Simulation summary

| Crystal | Symmetry | Case | Functional | Remark | Result |
|---|---|---|---|---|---|
| alpha-quartz silica | - | defect pair of a substitutional phosphorus impurity at the silicon site and an oxygen vacancy, net spin 0 μB at charge +1 and 1 μB at charge 0, in a metastable form at charge 0 | r2SCAN meta-GGA | one vibration describes it poorly; from an extrapolated curve; such values missed their lab check | Huang Rhys factor (charge 0, from the geometry of charge +1) 88 |
| monoclinic hafnium oxide | P2<sub>1</sub>/c, no. 14 | substitutional ruthenium impurity at the hafnium site, net spin 0 μB at charge -2 and 1 μB at charge -3 | HSE06 hybrid DFT | a lower electronic state was found; one charge is never the lowest (negative U); one vibration describes it poorly; from an extrapolated curve; such values missed their lab check | Huang Rhys factor (charge -3, from the geometry of charge -2) 91 |